First-principles data

* Al2SnS (#122): LDA volume per atom 23.8 A^3/atom
* CdAt2 (#166): rVV10 volume per atom 39.7 A^3/atom